| Crystal | Space group | Case | Functional | Remark | Result |
|---|---|---|---|---|---|
| NbVMn₂ | - | slab model of the (110) surface, ~10 Å thick, outermost Mn replaced by Re | DFT (r2SCAN) | - | electronic density of states near the Fermi level (within about 0.2 eV) 0.702 states/eV per atom |
| (010)-oriented monoclinic La₆BiSe₅ surface | C2/m, No. 12 | 19.5 Å thick | DFT (PBEsol) | - | electronic density of states near the Fermi level (within about 0.2 eV) 0.555 states/eV per atom |
| (100)-oriented monoclinic CSi₇ surface | C2/m, No. 12 | 7.5 Å thick | DFT (r2SCAN) | - | electronic density of states near the Fermi level (within about 0.2 eV) 0.310 states/eV per atom |
| rhombohedral Ir₂PdNi | R3̄m, No. 166 | - | DFT (r2SCAN) | - | electronic density of states near the Fermi level (within about 0.2 eV) 1.155 states/eV per atom; mean Fermi speed 4.064 10⁵ m/s |
| (100)-oriented tetragonal LaZnAs₂ surface | P4/nmm, No. 129 | 6.1 Å thick | rev-vdW-DF2 | - | electronic density of states near the Fermi level (within about 0.2 eV) 0.375 states/eV per atom |
| (100)-oriented tetragonal BaIr₄In₆ surface | I4̄2m, No. 121 | 10.5 Å thick | DFT (PBEsol) | - | electronic density of states near the Fermi level (within about 0.2 eV) 0.699 states/eV per atom |
| orthorhombic NaNiO₂ | Pmmn, No. 59 | - | r2SCAN+rVV10 | - | electronic density of states near the Fermi level (within about 0.2 eV) 0.231 states/eV per atom |
| (001)-oriented orthorhombic TiTa₅W₆ surface | Immm, No. 71 | 20.3 Å thick | DFT (PBEsol) | - | electronic density of states near the Fermi level (within about 0.2 eV) 0.925 states/eV per atom |
| Ta3Pt4 | I4/mmm | (110) surface, 4.7 Å film | hybrid DFT (HSE06) | doubtful | electronic density of states near the Fermi level (within about 0.2 eV) 0.473 states/eV per atom |
| ScPd | Cmcm | (110) surface, 9.4 Å film | DFT (PBEsol) | - | electronic density of states near the Fermi level (within about 0.2 eV) 0.821 states/eV per atom |
| orthorhombic Nb₃B₄ | Immm, No. 71 | - | DFT (LDA) | - | electronic density of states near the Fermi level (within about 0.2 eV) 0.298 states/eV per atom |
| (010)-oriented orthorhombic Ti₃Ir₂CuGaAl₂ surface | Amm2, No. 38 | 18.6 Å thick | HSE12s | - | electronic density of states near the Fermi level (within about 0.2 eV) 0.392 states/eV per atom |
| (110)-oriented orthorhombic Ag₄Cu surface | Pmmm, No. 47 | 9.1 Å thick | r2SCAN+SOC | doubtful | electronic density of states near the Fermi level (within about 0.2 eV) 0.340 states/eV per atom |
| CrAl₃ | - | slab model of the (0001) surface, ~9 Å thick, outermost Al replaced by Ga | hybrid DFT (HSE06) | - | electronic density of states near the Fermi level (within about 0.2 eV) 0.287 states/eV per atom; spin polarisation of the electronic states near the Fermi level -30.93 %; maximum site-projected spin moment 3.568 Bohr magnetons |
| (101)-oriented tetragonal BaAl₂Si₂ surface | I4/mmm, No. 139 | 4.0 Å thick | SOGGA | - | electronic density of states near the Fermi level (within about 0.2 eV) 0.542 states/eV per atom |
| Ti6InSb2 | P-62m | - | DFT (r2SCAN) | - | electronic density of states near the Fermi level (within about 0.2 eV) 0.532 states/eV per atom |
| (100)-oriented tetragonal KRh₂As₂ surface | I4/mmm, No. 139 | 7.9 Å thick | DFT (r2SCAN) | - | electronic density of states near the Fermi level (within about 0.2 eV) 0.667 states/eV per atom |
| (010)-oriented monoclinic PdAuAg₄ surface | C2/m, No. 12 | 6.1 Å thick | DFT (PBEsol) | doubtful | electronic density of states near the Fermi level (within about 0.2 eV) 0.296 states/eV per atom |
| hexagonal Ru₄Pt | P6₃/mmc, No. 194 | - | DFT (LDA) | - | electronic density of states near the Fermi level (within about 0.2 eV) 0.963 states/eV per atom |
| tetragonal Y₂PdGa | P4/mmm, No. 123 | - | r2SCAN+SOC | - | electronic density of states near the Fermi level (within about 0.2 eV) 0.540 states/eV per atom; mean Fermi speed 4.459 10⁵ m/s |
| Sr₂Pt₃Zn₆ | - | slab model of the (101̄0) surface, ca. 13 Å thick, in the ordered crystal's own setting, outermost Pt sites occupied by Au | hybrid DFT (HSE06) | - | electronic density of states near the Fermi level (within about 0.2 eV) 0.355 states/eV per atom |
| Au2ZnAl2 | Pmmn | (010) surface, 6.5 Å film | HISS+SOC | doubtful | electronic density of states near the Fermi level (within about 0.2 eV) 0.209 states/eV per atom |
| Hf3Co2NiSi3 | P3m1 | (11-20) surface, 7.9 Å film | hybrid DFT (HSE06) | - | electronic density of states near the Fermi level (within about 0.2 eV) 0.329 states/eV per atom |
| (100)-oriented orthorhombic AuSn surface | Pnma, No. 62 | 13.0 Å thick | DFT (LDA) | doubtful | electronic density of states near the Fermi level (within about 0.2 eV) 0.392 states/eV per atom |